Simulation summary

Within GGA-PBEsol, monoclinic WO3 (space group P2_1/c) (ε_biax = -2% in the (001) plane) (remark: doubtful) is found to have a hole effective mass m_h* harmonically averaged over directions of 1.769 m₀.